Formula & Case & Method & Remark & Average O 1s XPS binding-energy shift (initial-state approximation, referenced to the same atoms without the defect) [eV] \\
\hline
amorphous indium gallium zinc oxide with an atomic ratio of In:Ga:Zn = 1:1:4 & 12 non-hydroxyl O atoms (those within 4 Å of the defect) at interstitial H (charge +1; as a hydroxyl; nearest metals Zn at 2.3 Å, Ga at 2.4 Å, Zn at 2.5 Å, Ga at 2.6 Å and Zn at 3.1 Å) & r2SCAN & not checked against measurements; a learned potential made the glass; includes a lasting rearrangement of the glass; without the cell's charged background, about 0.2 eV higher per unit of positive charge & 0.05 \\